Calculated properties

AuSn5Sb4(100) (I4/mmm), film thickness 8.5 Å | DFT (r2SCAN) | surface energy 0.33 J m-2
ordered Hg0.5Zn0.5Se0.25Te0.75(11-20) (P3m1), film thickness 8.7 Å | DFT (r2SCAN) | calculated minimum direct band gap 1.439 eV
B11 TiAg, Ni dopant on an Ag site (NiAg), 12.5% Ni substitution | DFT (r2SCAN) | a 2.882 Å | unit-cell parameter c 8.083 Å | average nearest-neighbor distance at the 12-coordinate dopant site 2.881 Å | relative change in volume per atom -2.021 %
Sn4Ge3Si5 (Pmm2), neutral antisite Ge on the Sn sublattice (GeSn) (site 2 of 4), vs. pure elements, 24 atoms/cell | BEEF-vdW (remark: doubtful: it includes the strain energy of another functional's geometry) | defect formation enthalpy ΔHf -0.43 eV
Bi5Se8 (F-43m) | DFT (r2SCAN) | a 12.07 Å
WIr2Ga, (110) film, about 10 Å thick, with In for the outermost Ga | hybrid DFT (HSE06) | DOS within ~0.2 eV of EF 0.451 states/eV per atom
YHOSe(010) (P21/m), film thickness 17.8 Å | DFT (r2SCAN) | electron affinity 2.24 eV
B2 RhIn, Zr dopant on an In site (ZrIn), 12.5% Zr substitution | r2SCAN+SOC | DOS within ~0.4 eV of EF 0.486 states/eV per atom
CuGa4Al (I4/mcm), neutral Cu-site vacancy (VCu), vs. pure elements, 24 atoms/cell | DFT (r2SCAN) | defect formation enthalpy ΔHf 0.55 eV
ordered Cd0.8Zn0.2Se0.2Te0.8 (Cm), neutral Cd-site vacancy (VCd) (site 3 of 4), periodic cell with 30 atoms | DFT (LDA) (remark: doubtful) | net μ_spin per cell 0.483 Bohr magnetons | largest local magnetic moment (spin contribution) 0.103 Bohr magnetons
ZrTi2N3 (P-3m1), Bi dopant on a Zr site (BiZr), substituted fraction x = 1/8 | DFT-PBEsol | energy of substitution 8.02 eV
Sc2Ni2O7 (Fd-3m), Co dopant on a Ni site (CoNi), substituted fraction x = 1/8 | N12 | net μ_spin per cell 0.999 Bohr magnetons | largest local magnetic moment (spin contribution) 0.714 Bohr magnetons